At the r2SCAN+rVV10 level, ScHgF5 [Immm, #71] shows an energy of formation of -3.1 eV/atom.
According to r2SCAN meta-GGA, Ga4Sc2Ca [Immm, #71] has an energy of formation of -0.6 eV/atom.
According to r2SCAN meta-GGA, In6Ag12Mg [R-3, #148] has an energy of formation of 0.0 eV/atom.
At the r2SCAN+rVV10 level, SnNa4Se4 [P-421c, #114] shows an energy of formation of -1.1 eV/atom.